With GGA-PBEsol, we obtain for auricupride (Cu3Au) an elastic constant C44 of 80.13 GPa, a transverse speed of sound in a polycrystal of 2.116 km/s and an elastic Debye temperature of 302.8 K. In the lab, it shows a C44 of 66.3 GPa (fcc, single crystal, ordered) and a Debye temperature of 284 K.

Calculations on PbBi2HfO6 in R32 (at p = 6 GPa) with GGA-PBE yield a calculated band gap of 0.77 eV.